Compound & Space group & Case & Method & Remark & Result & observed \\
\hline
(2×1)-reconstructed Si0.5Ge0.5(100) with each dimer atom capped by one H & - & reaction Ge-H* + PCl3 → Ge-Cl* + PHCl2, supercell area 1.22 nm², p_gas = 10 Pa & transition-state theory on r2SCAN+rVV10 & this method missed its lab check on sticking probabilities; a lower path may exist; one random arrangement of the alloy & common logarithm of the net per-site reaction rate in s⁻¹ at 150 °C, competition from other reactions ignored -10.8; common logarithm of the net per-site reaction rate in s⁻¹ at 250 °C, competition from other reactions ignored -8.7; common logarithm of the net per-site reaction rate in s⁻¹ at 350 °C, competition from other reactions ignored -7.3; common logarithm of the net per-site reaction rate in s⁻¹ at 450 °C, competition from other reactions ignored -6.2 & - \\
aqueous cleavage of the In-O bond of In(OH)2(H2O)-OSn(OH)3 (a cluster model of an oxide of In, Ga, Zn or Sn, such as IGZO or ITO) by acid hydrolysis with H3O⁺ & - & 3 additional explicit water molecules, 1 M etchant, hydrolysis & ωB97M-V/C-PCM//B3LYP-D4 & this method missed its lab check; the metal has fewer neighbors than in many solids, so may react far more easily than its film; the metal may hold too few waters; ωB97M-V's barriers on metals are below measured ones; forms with a further bridge, which can be much lower, were left out & ΔG‡(25 °C, largest rise from reactants or any earlier minimum) 68.5 kJ mol⁻¹; log10(k_Eyring/s⁻¹) per bond at 25 °C with 1 mol/L etchant 0.8 & - \\
chlorinated monoclinic HfO2(-111), with 2.3 terminal Cl and 6.9 bridging Cl per nm² & - & one impact of a neutral 25 eV Ar atom, incident along the normal, aimed at a point 0.1 Å from the highest atom, which is Cl, on a line that passes 0.07 Å from Cl 2.1 Å above the top and 0.70 Å from Hf 0.2 Å below the top, slab at 0 K, at the moment of the greatest force on the projectile & r2SCAN+rVV10 on r2SCAN geometries & not checked against measurements; one trajectory, not a mean & P.E. w.r.t. the resting slab and a non-interacting projectile 12.69 eV & - \\
neutral K atom interacting with a neutral Ga atom in vacuum & - & lowest-lying state found, classical elastic scattering, repulsive part of the interaction, vs. relative kinetic energy & scalar-relativistic MP2 & not checked against measurements & momentum-transfer cross section at 100 eV 3.67 Å²; momentum-transfer cross section at 300 eV 2.08 Å²; momentum-transfer cross section at 1000 eV 1.05 Å²; momentum-transfer cross section at 3000 eV 0.518 Å² & - \\
the gas-phase dissociative electron attachment e⁻ + Sn(dmamp) → Sn + dmamp⁻ & - & dmamp: 1-dimethylamino-2-methyl-2-propoxo & PBE0-D3(BJ)//ωB97X-D3(BJ) & not checked against measurements; an atom's spin-orbit lowering may be too small & thermochemical onset at 0 K 1.84 eV & - \\
gaseous SiH2Et2 & - & name: diethylsilane & ωB97X-D3(BJ) & - & zero-point vibrational energy (ZPVE) 4.059 eV & - \\
a free-standing (001) film of 6 cation layers cut from polar orthorhombic (Pca21) HfO2 & - & polar axis c, 1×2 cell, with 2 × (OH⁻ added on the positive face and H⁺ added on the negative face), doped with 2 Dy for Hf and 1 O vacancy per 52 Å² cell, dopants in the outermost cation layer at the polarization's negative face & PBEsol on r2SCAN+rVV10 geometries & not checked against measurements & solution energy (taking up bixbyite Dy2O3 and giving off monoclinic HfO2) -0.472 eV per Dy & - \\
aqueous oxidation of the Si-Si bond of SiH2-Si on an edge of a ten-atom cage cut from silicon and capped with H, as on a (100) face (a cluster model of silicon) by peracetic acid & - & etchant conc. 1 M, single-step oxidation, 3 added explicit H₂O & ωB97M-V/C-PCM//B3LYP-D4 & this method missed its lab check; the change with temperature is unreliable & log10(k_Eyring/s⁻¹) per bond at 80 °C with 1 mol/L etchant -9.1 & - \\
diamond-cubic Ge & - & point defect Ru_Ge, charge state 0, 1×10²⁰ defects per cm³ & PBEsol (partly with r2SCAN force constants) + T-matrix and Boltzmann transport & the same calculation in r2SCAN missed its lab check; from a small supercell, whose images affect the defect strongly; the host's gap nearly or wholly closes in this functional; sensitive to a small gap between the defect's levels & lattice thermal conductivity κ_L at 300 K for a boundary mean free path of 20 nm 6.04 W/(m K); lattice thermal conductivity κ_L at 300 K for a boundary mean free path of 100 nm 11.7 W/(m K); lattice thermal conductivity κ_L at 300 K for a boundary mean free path of 1000 nm 21.2 W/(m K) & - \\
PtSi & No. 62 & (102) surface, outer planes as cut: Pt/Si/Pt/Si at depths of 0.0/0.6/0.7/1.0 Å, axes: 5.7 × 3.6 × 6.0 Å & optB88-vdW//rev-vdW-DF2 & not checked against measurements & workfunction 5.0 eV & PtSi (Pnma): work function = 5.4 eV (300 K) \\
In-Ga-O in the amorphous phase (In:Ga at. ratio 2:1) & - & In atom (bonded to 6 O; 2.71 Å from the defect) at interstitial H (charge +1; as a hydroxyl; nearest metals In at 2.4 Å, In at 2.6 Å, In at 2.7 Å, In at 2.7 Å and Ga at 2.9 Å) & HSE06 on r2SCAN geometries & such values missed their lab check, which had only other elements; a learned potential made the glass & quadrupole coupling constant C_Q of ¹¹⁵In -270 MHz & - \\
HI(ads) on Ir(111) & - & - & detailed balance with unit sticking on r2SCAN+rVV10//rev-vdW-DF2 & the same calculation in rev-vdW-DF2 missed its lab check on binding energies; some starts fell apart, so it may be short-lived & log10 k_des(200 °C) in s⁻¹ 5.9; log10 k_des(300 °C) in s⁻¹ 7.3; log10 k_des(400 °C) in s⁻¹ 8.3 & - \\